First-principles data

* Ta3NbAu8 (Immm): HSE12s near-Fermi-level density of states (DOS, window half-width ≈ 0.4 eV) 0.243 states/eV per atom, ΔH<sub>mix</sub> relative to NbAu<sub>2</sub> (P6/mmm) and TaAu<sub>2</sub> (P6/mmm) -2.931 meV atom⁻¹
* calcium titanium oxide (CaTiO<sub>3</sub>) (No. 148), neutral Ca<sub>Ti</sub>, calculated in a cell of 40 atoms: PBEsol net magnetic moment of the simulation cell (spin only) 2 μ_B, max. atomic spin moment m<sub>s</sub> 0.436 μ_B
* platinum zinc silicide (Pt<sub>2</sub>ZnSi<sub>2</sub>) (No. 12), (110) slab, 12.4 Å thick film: PBEsol ⟨d<sub>NN</sub>⟩ 2.405 Å, geometric slab thickness excluding atomic radii 11.40 Å, minimum interatomic distance 2.308 Å
* scandium germanide (Sc<sub>3</sub>Ge<sub>2</sub>) (No. 148), neutral V<sub>Sc</sub> (13-fold site), supercell of 30 atoms, under scandium-rich conditions: HSE06 (remark: doubtful: it includes the strain energy of another functional's geometry) formation enthalpy 2.48 eV